Calculated properties

Within optB88-vdW, half-Heusler TiCoSb [F-43m, cubic] (-3% uniaxial strain along [110], other dimensions held) is found to have a calculated smallest direct gap of 1.658 eV.